Calculated properties

formula  system  theory  remark  result
Hf in place of one Co atom 3.0 Å below the Co/Si-terminated CoSi(100) surface  -  rev-vdW-DF2  this method missed its lab check on pure metals; the clean slab may be magnetic  ΔE for host + Hf(s) → host with Hf replacing one Co + Co(s, ferromagnetic) 1.58 eV
amorphous In-Zn-O with In:Zn = 2:1  O atom (bonded to 2 In and 1 Zn at 1.95 to 2.11 Å), defect-free, quenched sample 2  DFT (r2SCAN)  such values missed their lab check; a learned potential made the glass  electric quadrupole coupling constant C_Q of the O-17 nucleus 4.33 MHz; EFG tensor asymmetry 0.48
amorphous WO<sub>3</sub> with 4.1 OH/nm² (model of the native oxide on W)  bis(ethylcyclopentadienyl)ruthenium adsorbed on a full inhibitor layer of butylphosphonic acid (bound by BuPO3H2 + OH* → PC4H10O3* + H2O; 1.4 per nm²), 1.46 nm² cell, gas at 10 Pa  transition-state theory on optB88-vdW//r2SCAN+rVV10  not checked against measurements; its electronic state is in doubt; one patch of a glass that a learned potential made; with estimated vibrations  log10 of the equilibrium fractional coverage of the molecular (non-dissociated) precursor state at 250 °C, ignoring its reactions -2.3
Pca2₁ Hf<sub>0.5</sub>Zr<sub>0.5</sub>O<sub>2</sub> with 6.25% Cd on cation sites, compensated by vacancies on 3.12% of O sites  stress-free, one quasi-random Hf15Zr15Cd2O62 cell  DFT (PBEsol)  not checked against measurements  mean electronic dielectric constant 5.28